First-principles data

Q: What does RS-DDH give for LaCN2Cl (space group P2_1/m, #11)?
A: The calculated band gap E_g is 5.1 eV.

Task: estimate the PBEsol result for the (110) surface of RhPdZnGa (space group F-43m, #216) (17.0 Å thick).
Answer: surface energy γ 1.4 J/m2

Q: What does LDA give for an Ir(Ti) center in ilmenite-type magnesium titanate (1/8 substitution)?
A: The total spin moment per cell is 1 μB and the maximum local spin moment is 0.438 μB.

Task: estimate the HSE06 result for ScGa4Al3N8 (space group Cm, #8).
Answer: a 11.69 Å, cell length b 3.191 Å and unit-cell parameter c 11.06 Å

Task: estimate the r2SCAN result for the (100) surface of Hg5S3Se2 (space group C2) (9.5 Å film).
Answer: ionization energy 5.9 eV

Q: What does r2SCAN give for a Si(C) center (site 3 of 3) in Y4C5 (space group Pbam, #55) (1/20 substitution)?
A: The a is 6.527 Å, the cell length b is 12.34 Å, the unit-cell parameter c is 3.718 Å, the mean separation between the doped site and its nearest neighbour (NN) is 1.768 Å and the ΔV/V (per-atom volumes) is 3.396 %.

Task: estimate the HISS result for the (100) surface of orthorhombic perovskite yttrium indium oxide (8.7 Å thick).
Answer: calculated E_g^dir 4.041 eV

Q: What does HSE06 give for Tl2MnCl2Br4 (space group I4/mmm, #139)?
A: The volume per atom is 30 Å3/atom.